low-density a-InGaZnO4 (ρ = 5.24 g/cm³), O atom (bonded to 3 In and 1 Zn at 1.93 to 2.45 Å), melt-quench model no. 1, without defects
functional: LAK on r2SCAN geometries
remark: such values missed their lab check; a learned potential made the glass
C_Q (e²qQ/h) of ¹⁷O: 3.50 MHz

amorphous phase of SiO2, reaction Si-O + CH3OH → Si-OCH3 + H-O of one molecule with one Si-O bond, attack on Si bonded to 4 O, cleaving one typical 1.62 Å bond to O that bridges 2 Si at 142°
functional: r2SCAN+rVV10
remark: this method missed its lab check on reaction energies; a learned potential made the glass
ΔGr (T = 25 °C, pi = 1 bar for every gas): 1.12 eV
ΔGr (T = 400 °C, pi = 1 bar for every gas): 1.79 eV
ΔGr (T = 900 °C, pi = 1 bar for every gas): 2.64 eV

Ru (0001), bare, tetrakis(dimethylamido)hafnium adsorbed on a full inhibitor layer of hexafluoroacetylacetone (enol) (bound by Hhfac → C5HO2F6* + ½ H2; 2.5 per nm²), less one molecule per cell,, slab cell with a surface area of 1.57 nm²
functional: optB88-vdW//r2SCAN+rVV10
remark: not checked against measurements
molecular ΔE_ads (negative for binding): -1.70 eV

gaseous AlCl(NHtBu)⁻, singlet, anion of: (tert-butylamido)chloroaluminium
functional: ωB97X-D3(BJ)
charge on the Al atom from Hirshfeld population analysis (HPA): -0.15 e
charge on the Cl atom from Hirshfeld population analysis (HPA): -0.45 e
Hirshfeld charge on the tert-butylamido ligand: -0.41 e

GaN(0001) with 1.0 × 10¹⁴ HF/cm² adsorbed on an initial termination of 75% Ga–OH and 25% Ga–H2O, A = 1.05 nm² per surface cell
functional: r2SCAN+rVV10
remark: the polar slab has an unscreened field; the starting surface has a lower form
mean net atomic charge (Bader) before modification, surface O that gains 1 added H neighbours: -1.27 e
mean Bader charge of surface O bonded to 1 added H, after modification: -1.26 e

splitting of chemisorbed SiHI2 into adsorbed SiHI and an iodine adatom on Si-terminated C54-type TiSi2(111)
functional: harmonic transition-state theory on optB88-vdW//rev-vdW-DF2
remark: the same calculation in rev-vdW-DF2 missed its lab check on barriers
lg(k_fwd/s⁻¹) at 200 °C: 11.7
lg(k_fwd/s⁻¹) at 300 °C: 11.8
lg(k_fwd/s⁻¹) at 400 °C: 11.9
log10 of the reverse reaction rate per site in s⁻¹ at unit coverages and 300 °C: 9.8

Si27C18O45H54 model of organosilicate glass (SiCOH) with a methyl-to-silicon ratio of 2:3, reaction Si-O + CH3OH → Si-OCH3 + H-O of one molecule with one Si-O bond, one 1.63 Å bond screened for a low transition-state energy, first shell of attacked Si: 4 O, of leaving O: 2 Si at 134° from the bond, before the molecule is introduced
functional: r2SCAN+rVV10
remark: the glass is a bond-switching model
attacked-Si Bader charge: 3.26 e
partial charge (Bader) on the leaving O: -1.64 e

gas-phase ion-pair formation e⁻ + GeH3(SiMe3) → GeH3⁻ + SiMe3⁺ + e⁻
functional: r2SCAN-D4//ωB97X-D3(BJ)
remark: not checked against measurements
thermochemical threshold at 0 K: 7.77 eV

the gas-phase reaction Zr(MeCp)2Me(OMe) → Zr(MeCp)2(OMe) + Me
functional: a collision-limit estimate on ωB97M-V//PBE0-D3(BJ)
remark: not checked against measurements
log10 of the upper limit to the high-pressure-limit rate constant (s⁻¹) at 200 °C: -9.2
log10 of the upper limit to the high-pressure-limit rate constant (s⁻¹) at 300 °C: -4.4
log10 of the upper limit to the high-pressure-limit rate constant (s⁻¹) at 400 °C: -1.0

Ge(001) surface with a 2×1 surface unit cell and Cl termination, neutral In atom on Ge's site, lateral cell area of 1.28 nm²
functional: rev-vdW-DF2//r2SCAN+rVV10
remark: r2SCAN+rVV10 missed its lab check
ΔE(9→6), negative when favorable: -0.02 eV
segregation energy from the ninth atomic layer to the top atomic layer, with that site's Cl gone to the gas as ½ Cl2 (negative if favourable): 1.36 eV

amorphous In-Ga-Zn oxide (In:Ga:Zn = 2:1:2), H atom (neighbours In at 1.75 Å (which has 4 O); nearest O at 2.89 and 2.96 Å) at an O vacancy holding one H (charge +1; as H on metal; the missing O was bonded to 2 In and 2 Zn; nearest metals In at 2.1 Å, In at 2.3 Å, Zn at 2.5 Å, Zn at 3.1 Å and In at 3.7 Å)
functional: DFT-r2SCAN
remark: such values missed their lab check, which had only other elements; a learned potential made the glass
²H quadrupolar coupling constant (C_Q): 0.057 MHz
EFG asymmetry parameter η: 0.06

the reaction SiH3N(CH3)2* → SiH2N(CH3)2* + H* on Ni/Si-terminated NiSi(111)
functional: r2SCAN+rVV10//rev-vdW-DF2
remark: not checked against measurements
surface reaction energy ΔE, each adsorbate in its own cell: -1.30 eV

Pca2_1 ZrO2 (100) slab in vacuum (4 cation layers), polar axis ∥ c, double-sided H2O adsorption at 2 per 26 Å² per face
functional: one-shot HSE06 on r2SCAN+rVV10 orbitals and geometries
remark: the same calculation in r2SCAN+rVV10 missed its lab check
surface energy (mean of both faces, relative to the crystal and free H2O at 0 K): -0.01 J m-2
E_ads per H2O on the clean slab (negative if exothermic): -1.416 eV

amorphous In-Ga-Zn-O (In:Ga:Zn = 1:3:2), O atom (neighbours Ga at 1.85 Å (which has 4 O), Zn at 1.92 Å (4 O), Zn at 1.93 Å (4 O)), pristine structure from quench run 2, 1 eV line broadening, absolute energy scale set by the measured peak of ZnO
functional: LAK with a full core hole on r2SCAN geometries
remark: such values missed their lab check; a learned potential made the glass
E_onset (O K-edge, σ = 0.25 Mb): 531.81 eV
O K-edge XAS intensity-weighted average energy (IWAE, 528–548 eV): 538.63 eV
O K-edge XANES peak energy (peak 1 of 3): 534.2 eV
position of the 2nd of 3 oxygen K-edge absorption peaks: 539.1 eV
E_peak (O K-edge absorption, peak 3 of 3): 543.4 eV

bare (111)-oriented rhodium surface, surface Rh atom (bonded to 9 Rh, and to Cl and Al of the adsorbate; 0.1 Å above the adsorbate-free surface's top heavy atom; one of 2 alike) beside intact adsorbed AlCl3, at a coverage of 1.01/nm²
functional: r2SCAN on r2SCAN+rVV10 geometries
remark: at best metastable, as a reacted form is lower
initial-state Bader charge of Rh (no core hole): 0.00 e
net Bader charge of the core-ionized rhodium atom, core-hole charge included: -0.10 e

SiH4 adsorbed on fluorinated anatase TiO2(101), with 5.2 terminal F and 5.2 bridging F per nm², coverage 0.86 per nm², intact
functional: rev-vdW-DF2//r2SCAN+rVV10
remark: not checked against measurements
E_ads (negative for stable adsorption): -0.15 eV